Calculated properties

Co3Ir (space group P6_3/mmc) by DFT (r2SCAN) -> Re ε_r at 633 nm wavelength -3.6, dielectric loss factor ε″ at 633 nm wavelength 38
Zr6Zn23As (space group Fm-3m) by DFT (r2SCAN) -> partial DOS of Zr 4d states at E_F per eV and Zr atom 1.06, partial DOS of Zn 3d states at E_F per eV and Zn atom 0.012, partial DOS of As 4s states at E_F per eV and As atom 0.038, partial DOS of As 4p states at E_F per eV and As atom 0.050
(C3H5ON2)(NO3) (space group Cc) by r2SCAN+rVV10 -> E_above_hull 532 meV atom⁻¹, cohesive energy E_c 4.30 eV atom⁻¹, mass per unit volume 1.82 g cm⁻³
Ti2AuZn (space group Pmmm) by DFT (r2SCAN) -> plasma frequency 4.21 eV, Fermi velocity v_F (rms) 4.14 ×10⁵ m/s, ρ_0 × λ 12.4 ×10⁻¹⁶ Ω m², smallest intraband plasma frequency 3.43 eV, largest principal value of ω_p 4.62 eV, electrical resistivity times electron mean free path (ρ·λ) for transport along the best axis 10.6 ×10⁻¹⁶ Ω m²